Crystal  Case  Method  Calculated band gap [eV]  measured
vanadia  (010) film, ca. 12 Å thick, outermost oxygen exchanged for selenium  HSE06  1.57  -
elemental silicon(111)  slab thickness 12.5 Å, H-passivated  PBE0@PBE  2.24  bulk Si (crystalline, Fd-3m): band gap = 1.1 eV